First-principles data

compound; space group; system; theory; remark; result
moly disilicide; I4/mmm; cleavage fracture on a (001) plane decorated with Sc_Mo substitutional defects, C11b structure, 2.44 Sc per nm² or 1 per 4 primitive cells of the plane, neutral cell, cut between atomic planes 1.33 Å apart, with Si outermost on both sides, with Sc in the crystal before cleaving; r2SCAN; -; "Sc Bader charge 1.33 e; d_min(Sc-Si) 2.674 Å; sheet-normal dilatation 0.11 Å"
a-InGaZnO (In:Ga:Zn = 2:1:1); -; "O vacancy holding one H (charge 0; as H on metal; the missing O was bonded to 1 In, 1 Ga and 1 Zn; nearest metals Ga at 1.7 Å, Zn at 1.9 Å, In at 2.5 Å, In at 3.7 Å and In at 3.9 Å)"; r2SCAN; "not checked against measurements; a learned potential made the glass; it may ionize in a larger cell; this form is never the stable one in HSE06"; "standard deviation of the full EPR spectrum due to In, Ga and H hyperfine splittings 741.8 mT; standard deviation of the full EPR spectrum due to In, Ga and H hyperfine splittings excluding the largest-contributing nucleus 25.4 mT; normalized participation ratio of the spin density (~170-atom cell) 0.025"
amorphous Ga2O3 (a-Ga2O3); -; O atom (bonded to 2 Ga at 1.83 to 1.89 Å), defect-free, quenched sample 5; LAK on r2SCAN geometries; "such values missed their lab check; a learned potential made the glass; the sign means little, as η is near 1"; oxygen-17 quadrupolar coupling C_Q -4.60 MHz
4H-SiC; P63mc; Ga on Si's site next to Ga on Si's site, 4H polytype, charge -1, spin 1/2, on the hexagonal site of Si and the hexagonal site of Si, about Cs symmetry, nucleus: Si with 4 C at 1.85 to 1.90 Å, 3.56 Å from the atom with the most spin, mean of 2 alike; PBEsol on HSE06 geometries; the isotropic part lacks core polarization; "isotropic hyperfine interaction with the ²⁹Si nucleus 5.79 MHz; anisotropic ²⁹Si hyperfine constant b (A∥ = a + 2b) -0.22 MHz"
TaN(100) (cubic, clean, distorted); -; "surface Ta atom (bonded to 5 N, and to N of the adsorbate; 0.3 Å below the adsorbate-free surface's top heavy atom; Ta-N 2.21 to 2.48 Å, Ta-adsorbate N 1.99 Å; one of 2 alike) beside reacted W(NtBu)2(NMe2)2 (split into C10H24N3W (on N and Ta) and C2H6N (on Ta)), coverage 0.65 per nm²"; PBEsol ΔSCF on r2SCAN+rVV10 geometries; "its lab check passed, but had no case like this; the thin slab distorts; the surface is metastable, as it has a lower form; the slab is probably too thin, so it may be 0.4 eV off; its calibration, in a metal, may not carry over; other products may be lower"; Ta 4f7/2 binding energy (referenced to the Fermi level, calibrated to one measured line) 23.90 eV
a-InGaZnO (In:Ga:Zn = 3:1:1); -; In atom (bonded to 5 O at 2.01 to 2.27 Å), defect-free, quenched sample 7; r2SCAN with semicore states; "such values missed their lab check, which had only other elements; a learned potential made the glass"; quadrupole coupling constant C_Q of ¹¹⁵In -248 MHz
the gas-phase dissociative electron attachment e⁻ + MgCp(vinyl) → MgCp⁻ + C2H3; -; -; ωB97M-V//ωB97X-D3(BJ); not checked against measurements; thermodynamic threshold (T = 0 K) 2.15 eV
gaseous V(SiMe3)Cl3; -; name: trichloro(trimethylsilyl)vanadium; r2SCAN-D4//ωB97X-D3(BJ); not checked against measurements; "vertical ionisation energy (VIE) 7.91 eV; IE_ad (rearranged cation structure) 6.75 eV; electron affinity at the fixed neutral geometry 2.28 eV; adiabatic electron affinity EA_ad 2.91 eV; anion vertical electron detachment energy (VEDE) 3.25 eV"
hafnium zirconate; P2_1; Sc replacing Zr, an ordered alloy; r2SCAN; -; "shortest Sc–O separation, defect charge 0 2.12 Å; Sc off-site displacement, q = 0 0.14 Å"
MgO; Fm-3m; Na on Mg's site next to Na on Mg's site, charge -1, spin 1/2, about C2v symmetry, nucleus: O with 4 Mg at 2.05 to 2.19 Å and 2 Na at 2.30 Å, with the most spin; DD-PBE0 on HSE06 geometries; HSE06, which gave the structure, may spread the hole too far; "¹⁷O hyperfine coupling (A_xx + A_yy + A_zz)/3 -39.8 MHz; anisotropic ¹⁷O hyperfine coupling constant b (A∥ = a + 2b) -114 MHz; ¹⁷O quadrupole coupling constant -14.7 MHz; atomic spin population (Voronoi partitioning) 0.754 electrons"
wurtzite ZnO doped with 4.17% Co on the cation sites; -; stress-free, one quasi-random Zn46Co2O48 cell, lowest unconstrained path found for polarization reversal in 48 formula units; LDA; "not checked against measurements; a structure has almost no gap, so the k-mesh may be too coarse"; switching barrier E_b 65.4 meV per formula unit
gaseous PCl3; -; name: phosphorus trichloride; G0W0@ωB97X-D3(BJ)//ωB97X-D3(BJ); not checked against measurements; "ionisation energy of occupied level 8, counted from the highest, degenerate levels grouped 25.7 eV; ionisation energy of occupied level 9, counted from the highest, degenerate levels grouped 27.6 eV"
reaction Al(MeCp)(CH3)* → Al(MeCp)* + CH3* on Al-terminated D023-ZrAl3(110); -; -; harmonic transition-state theory on r2SCAN+rVV10//rev-vdW-DF2; the same calculation in rev-vdW-DF2 missed its lab check on barriers; "log10 k_f(200 °C) in s⁻¹ 11.2; log10 k_f(300 °C) in s⁻¹ 11.4; log10 k_f(400 °C) in s⁻¹ 11.6; log10 of the site-normalized backward rate constant in s⁻¹ at unit coverages, 300 °C 10.1"
reaction Co(tmeda)Cl2* + Si* → Co(tmeda)Cl* + SiCl* on Si-terminated CoSi2(111) precovered with 16.1 Si per nm²; -; 1.49 nm² cell, tmeda: tetramethylethylenediamine; RPBE//rev-vdW-DF2; "the barrier may be too low, as DFT didn't follow the whole path; the clean surface was searched harder than the layer; only an estimate, as no saddle converged; a reactant or product has no intact minimum; it binds differently on the clean surface"; difference in gas-referenced transition-state energy between the covered and clean surfaces (covered − clean) 0.89 eV
a-InGaZnO (In:Ga:Zn = 1:3:2); -; O atom (bonded to 1 In, 1 Ga and 1 Zn at 1.88 to 2.21 Å), defect-free, quenched sample 6; LAK on r2SCAN geometries; "such values missed their lab check; a learned potential made the glass"; oxygen-17 quadrupolar coupling C_Q -3.43 MHz
gaseous WO(NMe2)2; -; name: bis(dimethylamido)oxotungsten; G0W0@ωB97X-D3(BJ)//ωB97X-D3(BJ); not checked against measurements; "ionisation energy of occupied level 13, counted from the highest, degenerate levels grouped 16.1 eV; ionisation energy of occupied level 14, counted from the highest, degenerate levels grouped 16.7 eV; ionisation energy of occupied level 15, counted from the highest, degenerate levels grouped 20.5 eV; ionisation energy of occupied level 16, counted from the highest, degenerate levels grouped 23.3 eV; ionisation energy of occupied level 17, counted from the highest, degenerate levels grouped 26.9 eV; ionisation energy of occupied level 18, counted from the highest, degenerate levels grouped 27.9 eV"
hydroxylated α-Al2O3(0001), with 15.3 bridging OH per nm²; -; ordered monolayer of the aminosilane C10H16F9NSi (O-H* + R-SiMe2(NMe2) → O-SiMe2R* + HNMe2, R = 1H,1H,2H,2H-perfluorohexyl), 3.41 molecules per nm², 2 per cell; BEEF-vdW on rev-vdW-DF2 geometries; not checked against measurements; ΔE_rxn per molecule (vs uncoated surface + gas, negative if favourable) 1.10 eV
aluminium nitride; P6_3mc; Al-site Ni at an a-type TED, Burgers vector 1/3⟨11-20⟩, line along [0001], glide plane (1-100), core structure: 4 ring, one defect per 10.0 Å of line; dielectric-dependent r2SCAN hybrid on r2SCAN geometries; "the same calculation in r2SCAN missed its lab check in Si; the clean core has a lower form, which was corrected for; the core shifts or is rebuilt, so it depends on the defects' spacing"; defect–dislocation binding energy for q = -1, positive for attraction 1.38 eV
Cu(dmap)2 + CH3 → Cu(CH3N(CH3)CH2C(CH3)O)(dmap) + CH4 in the gas phase; -; dmap: 1-dimethylamino-2-propoxide; ωB97M-V//ωB97X-D3(BJ); spin-contaminated; "κ_Eckart (highest TS, 100 °C) 2.1; κ_Eckart (highest TS, 200 °C) 1.6; κ_Eckart (highest TS, 300 °C) 1.4; κ_Eckart (highest TS, 400 °C) 1.2"
monoclinic hafnium(IV) oxide; P2_1/c; defect pair of W replacing Hf and a Hf vacancy, charge -3, spin 1/2, about C1 symmetry, nucleus: Hf with 7 O at 2.04 to 2.23 Å, 3.44 Å from the atom with the most spin; r2SCAN on HSE06 geometries; -; atomic spin population (Voronoi partitioning) 0.007 electrons
polar orthorhombic (Pca21) ZrO2 with Y on 6.25% of the cation sites and H on 3.12% of the anion sites; -; stress-free, one quasi-random Zr30Y2O62H2 cell, uniform polarization reversal through the tetragonal structure; LDA; "the same calculation in r2SCAN+rVV10 missed its lab check; real films switch at far lower fields"; "E_c (intrinsic, max. path slope, forward) 7.9 MV/cm; intrinsic E_c from the steepest slope of the path (backward) 7.2 MV/cm"
aqueous-phase [CrI(H2O)5]2+; -; octahedral, quartet; B3LYP-D4/C-PCM with no outer waters; -; "Cr–I bond length 2.688 Å; shortest Cr–O_w bond distance 2.005 Å; longest Cr–O(H2O) bond 2.048 Å"
the reaction N2H4* + F* → NH2NH* + HF* on Ir(211) precovered with 12.8 F per nm²; -; 1.09 nm² cell; r2SCAN+rVV10//rev-vdW-DF2; "the same calculation in rev-vdW-DF2 missed its lab check on clean surfaces' barriers; the layer rearranges into a higher form than its reference, and a lower one may exist"; E_a relative to separately adsorbed reactants 0.75 eV
pristine monoclinic WO3(001) slab after swapping 1.8 O atoms per nm² for 2 F atoms each; -; 1.08 nm² cell; r2SCAN+rVV10; from a provisional projection; "mean F-W ICOHP for added F bonded to 1 W -6.49 eV; mean F-W bond order (ICOBI) for added F bonded to 1 W 0.75"
N2O* dissociation into N2* + O* on the Mo(110) surface at an acac coverage of 2.3 nm⁻²; -; 1.75 nm² cell, acac: acetylacetonate; optB88-vdW//rev-vdW-DF2; "not checked against measurements; the layer rearranges into a higher form than its reference, and a lower one may exist; an adsorbed state may be short-lived; it may split as it lands; the layer has a lower arrangement that the search missed"; reaction energy for separately adsorbed reactants and products -2.69 eV
amorphous In-Ga-Zn oxide (In:Ga:Zn = 4:1:1); -; "In atom (bonded to 6 O; 3.50 Å from the defect) at an O vacancy with one H 3.2 Å away (charge -1; as H on metal; the missing O was bonded to 2 In, 1 Ga and 1 Zn; the metals nearest to the vacant site are Ga at 1.5 Å, In at 1.9 Å, In at 2.1 Å, Ga at 3.7 Å and In at 3.8 Å)"; LAK on r2SCAN geometries; "such values missed their lab check, which had only other elements; a learned potential made the glass; it may ionize in a larger cell; metals trap two of the electrons, and in HSE06 such forms are almost never as stable as charge +1; includes a lasting rearrangement of the glass"; quadrupole coupling constant C_Q of ¹¹⁵In -161 MHz
the reactant complex of the gas-phase oxidative addition CuCp + H2O → CuHCp(OH); -; singlet; ωB97X-D3(BJ); -; "entropy relative to the separated reactants at 298 K and 1 bar -100.7 J/(mol K); net Hirshfeld charge on the first reactant moiety -0.17 e"
non-crystalline GeO2; -; one H2O molecule, at one cell's bottleneck, in a ring of 9 Ge and 9 O atoms, centred 2.26 Å from the nearest atom of the undisturbed glass, closest contact H to O 1.86 Å; transition-state theory on r2SCAN+rVV10; "not checked against measurements; a learned potential made the glass; a lower path may be missing; uncertain by an order of magnitude or more; a real film may be far more permeable"; "log₁₀[P/(mol m⁻¹ s⁻¹ Pa⁻¹)] (that cell, dilute gas, 200 °C) -14.1; log₁₀[P/(mol m⁻¹ s⁻¹ Pa⁻¹)] (that cell, dilute gas, 400 °C) -14.4"
W(110) (clean surface); -; ordered monolayer of the carboxylic acid C12H24O3 (R-COOH → RCOO* + ½ H2, R = 11-hydroxyundecyl); optB88-vdW on rev-vdW-DF2 geometries; "this kind of calculation missed its lab check; at one density or more, a carboxylate has bent over, and binds through its carbon too"; packing density with the lowest energy per molecule among 3.54, 4.04 and 4.72 3.54 molecules/nm²
CH3CH2I* → CH3CHI* + H* on Ru(0001) with 1.9 chd per nm²; -; 1.59 nm² cell, chd: 1,3-cyclohexadiene; rev-vdW-DF2; "this method missed its lab check on clean surfaces' barriers; only an estimate, as no saddle converged; the clean surface's cell may differ in width; the clean surface's value is doubtful; further bonds break past the saddle; the top lies below the separated reactants or products"; difference in gas-referenced transition-state energy between the covered and clean surfaces (covered − clean) 0.66 eV
a-InGaZnO (In:Ga:Zn = 2:1:3); -; "In atom (with a share of the trapped electrons; neighbours O at 2.09, 2.12, 2.27 and 2.54 Å; nearest metal Zn at 2.54 Å; 5.04 Å from the defect) at interstitial H (charge -1; as a hydroxyl; nearest metals Zn at 2.3 Å, Zn at 2.4 Å, Zn at 2.5 Å, Zn at 2.6 Å and In at 2.8 Å)"; r2SCAN; "a learned potential made the glass; metals trap two of the electrons, and in HSE06 such forms are almost never as stable as charge +1; includes a lasting rearrangement of the glass"; change in s-orbital occupation in the atomic sphere relative to the same atom in the defect-free structure 0.17
hydroxylated anatase TiO2 (001) facet with 4.7 singly coordinated OH groups per nm²; -; "surface Ti atom (bonded to 4 O, and to O of the adsorbate; 1.6 Å below the adsorbate-free surface's top heavy atom) beside intact adsorbed butanal, coverage 0.78 per nm²"; HSE06 ΔSCF on r2SCAN+rVV10 geometries; "the real surface's full reconstruction is left out; at best metastable, as a reacted form is lower; a bond of the surface opens; less sure for a transition metal in a compound"; Ti 2p3/2 core-level shift with respect to the substrate line -0.44 eV